* La₂PdPt₄Sb₃ (space group P4̄m2, tetragonal): DFT-r2SCAN 5d orbital population per Pt atom (occupied states) 9.1, occupied Pt 5d band centre relative to E_F -3.57 eV, 5s orbital population per Sb atom (occupied states) 1.5, occupied Sb 5s band centre relative to E_F -10.40 eV, 5p orbital population per Sb atom (occupied states) 3.4, occupied Sb 5p band centre relative to E_F -4.16 eV
* SrSO₄ (space group Pnma, orthorhombic): DFT-r2SCAN c-axis hole mass m_h,c 2.1 m_e, a-axis hole mass m_h,a 27 m_e, effective hole mass parallel to b 28 m_e
* Cs2MgGeBr6 (space group Fm-3m): r2SCAN+rVV10 cell volume per atom 32 Å^3/atom
* ZnNi5Se8 (space group F-43m): DFT-HSE06 theoretical band gap 0.0 eV